First-principles data

orthorhombic CdZnBa4 (Cmmm) by HSE12s -> N(E) within ~0.4 eV of EF 0.932 states/eV per atom
trigonal SnHfS4 (P3m1), -1.5% biaxial strain in the (0001) plane by MACE-MPA-0+D3(BJ) (machine-learned potential) -> E(ε) − E(0) 5.741 meV atom⁻¹, mean in-plane stress σ∥ (positive = tensile) -2.879 GPa
Ba3As2P4N8O6 (P-1), -1.2% uniaxial strain along [001] by GGA-PBEsol -> E(ε) − E(0) 0.910 meV atom⁻¹, stress along the uniaxial loading direction (positive for tension) -1.785 GPa
monoclinic CdZnBe2Se4 (Pm) by PET-OMat-S (machine-learned potential) -> aggregate shear-wave velocity VS 2.492 km s⁻¹, Debye characteristic temperature from elastic data 296.9 K
monoclinic SrGeNb2O8 (C2/m), -3% biaxial strain in the (001) plane by SOGGA11-X -> calculated minimum direct band gap 8.046 eV
rhombohedral KCsH2 (R3m) by MACE-MPA-0 (machine-learned potential) (remark: without LO-TO splitting) -> highest optical phonon frequency at Γ 795 cm⁻¹
monoclinic Au2CS3 (P21/m) by DFT-LDA (remark: doubtful: it includes the strain energy of another functional's geometry) -> ΔEf 0.16 eV per atom
Ta2W2CN3 (Pmm2) by r²SCAN -> calculated band-gap energy 0.00 eV
cubic BiSr3Br3 (Pm-3m) by DD-r²SCANH -> calculated minimum direct band gap 2.832 eV
Hf3ZrO (Pm-3m) by GGA-PBEsol -> N(E) within ~0.2 eV of EF 0.687 states/eV per atom, Voigt–Reuss–Hill shear modulus 79.10 GPa, Hill Young's modulus EH 201.0 GPa, elastic stiffness constant C11 226.5 GPa, elastic stiffness constant C12 105.9 GPa, elastic stiffness constant C44 94.86 GPa
MoPt2Ni2 (C2/m) by mBEEF -> N(E) within ~0.2 eV of EF 0.759 states/eV per atom
hexagonal Cu3W (P63/mmc), on the lattice of WIr3 by r²SCAN -> N(E) within ~0.2 eV of EF 0.766 states/eV per atom
trigonal MgCd5S4Te2 (P3m1) by r²SCAN (remark: without LO-TO splitting) -> highest optical phonon frequency at Γ 357 cm⁻¹
In3AlAs2Sb2 (Pmm2) by GAM -> Voigt–Reuss–Hill shear modulus 23.82 GPa, Hill Young's modulus EH 59.16 GPa, Poisson's ratio νH in the Hill approximation 0.242, HV (empirical estimate) 3.596 GPa, polycrystalline longitudinal sound velocity 3.796 km s⁻¹, aggregate shear-wave velocity VS 2.215 km s⁻¹
InGa2B2As5 (R3m), at 1.5 GPa by HISS+SOC -> volume 19.4 Å3/atom
orthorhombic Ge3Si (Pmma), -3% biaxial strain in the (010) plane by r²SCAN -> lowest optical phonon frequency at Γ (imaginary shown as negative) 73.90 cm⁻¹